Computed values

beta-GaAlO$_3$ / AFQMC on the volume (against r²SCAN) / correction by AFQMC to the volume 0.6 %